r2SCAN gives Si at the Y position neighboring Zr at the Y position in cubic Y₂O₃ [Ia3̄] (defect charge -2, C1 point symmetry) a mean distance from Si to 2 O neighbours (for the defect's Si) of 1.783 Å and a net spin moment of 0 μB.